Simulation summary

Si(100)-(2×1):Cl with one Cl per dimer atom, etch step Cl2(g) → Cl (held as an anion, near the surface but with no covalent bond to it) + Cl (on the site's own Si and its neighbour Si), with the surface's Si-Si (the named bond) parted (the first reaction of Cl2 near the Si-Si dimer bond of (*Si)2(*SiCl)SiCl; biaxially strained by -2%), cell area 1.14 nm² by r2SCAN+rVV10 → TS bond distance of the Cl–Cl bond cleaved in the reaction 2.13 Å